formula; symmetry; theory; remark; wavenumber of the lowest-lying optical phonon at the Brillouin zone centre (negative if imaginary) [1/cm]
orthorhombic In2AlAs3; #20; PET-OMAD-S (machine-learned potential); -; 45.04
Zr6C3O2; C2/m; MACE-MPA-0 (machine-learned potential); -; 140.2
SnSi6C; Cm; DFT-PBEsol; -; 61.08
rhombohedral LaCrAs2; #166; DFT-PBEsol; -; 127.8
hexagonal Hf4ZnAlN2; #187; DFT-PBEsol; -; 54.24
tetragonal SrCoSi; #129; SevenNet-0 (machine-learned potential); doubtful: it relaxed to a cell whose proportions differ from the given one's by over 8%; 71.55
tetragonal ScHfIr2; #123; DFT-PBEsol; -; 83.19
ScAuAg; P4/nmm; PET-OMat-S (machine-learned potential); -; 69.04